[DD-r2SCAN] beta-silicon nitride, Mg atom occupying a Si lattice site (MgSi), energetically preferred configuration in each charge state (remark: the supercell may bias an open shell's anisotropy; not checked against measurements): algebraically smallest eigenvalue of Pij, the elastic dipole tensor, in the -1 charge state with EF at the valence-band edge (positive if the crystal expands) = 12.6 eV, median eigenvalue of Pij for q = -1 and EF = Ev (positive = lattice expansion) = 16.4 eV, P1 in the -1 charge state for EF = Ev (elastic dipole principal values ordered P1 ≥ P2 ≥ P3, positive for dilatation of the crystal) = 20.5 eV
[r2SCAN-D4/SMD//B3LYP-D4] the aqueous cleavage of the B-O bond of B(OH)2-OSi(OH)3 (a cluster model of borosilicate glass) by water (helped by HF), 3 further explicit waters, etchant at 1 mol/L, associative path (remark: this method missed its lab check): ΔG‡ at 25 °C (maximum rise in G from the reactants or any prior minimum) = 43.6 kJ/mol, log10 of the Eyring rate constant per bond (s⁻¹) at 25 °C and 1 M etchant = 5.1
[r2SCAN+rVV10//rev-vdW-DF2] the reaction Ir(Me-amd)* → Ir(CH3NC(CH3)NCH2)* + H* on Al/Ir-terminated IrAl(110), Me-amd: N,N'-dimethylacetamidinate (remark: the same calculation in rev-vdW-DF2 missed its lab check): forward activation barrier from the adsorbed reactant = 0.44 eV
[optB88-vdW//rev-vdW-DF2] the reaction CH2CNCH2* → CH2CN* + CH2* on Si-terminated NiSi2(111) (remark: not checked against measurements): reaction energy with each species adsorbed separately = -0.02 eV
[scalar-relativistic r2SCAN] an isolated pair of neutral Cr and Mo atoms, lowest electronic state found, classical scattering by the repulsive part of the potential, Mo striking Cr at rest, by laboratory energy (remark: not checked against measurements): nuclear stopping cross-section Sn(E) at E = 285 eV = 454 eV Å², nuclear stopping cross-section Sn(E) at E = 854 eV = 901 eV Å², nuclear stopping cross-section Sn(E) at E = 2845 eV = 1740 eV Å², nuclear stopping cross-section Sn(E) at E = 8536 eV = 2690 eV Å²
[B3LYP-D4/C-PCM] second intermediate in the aqueous cleavage of the Si-O bond of Si(OH)3-OHf(OH)3 (a cluster model of a silicate of Hf) by acid hydrolysis with H3O⁺, 3 further explicit waters, etchant at 1 mol/L, associative path; at this point: adduct: d(Si–O) for the bond to the leaving group = 1.852 Å
[transition-state theory on PBEsol with r2SCAN+rVV10's prefactor] isolated Au adatom at the A-type step (square microfacet) of Cu(111) (remark: the same calculation in r2SCAN+rVV10 missed its lab check on barriers): single-path hop rate of a step-attached adatom along the step foot at 25 °C = 7.6e+06 s⁻¹, single-path hop rate of a step-attached adatom along the step foot at 100 °C = 9.5e+07 s⁻¹, single-path hop rate of a step-attached adatom along the step foot at 250 °C = 1.7e+09 s⁻¹, single-path hop rate of a step-attached adatom along the step foot at 400 °C = 8.3e+09 s⁻¹
[rev-vdW-DF2] chlorine abstraction from CpTiCl3* by AlH2* yielding CpTiCl2* and AlH2Cl* on the Al-terminated (110) surface of Al3Ti (remark: this method puts whole depositions too far uphill): reaction energy with each species adsorbed separately = -1.17 eV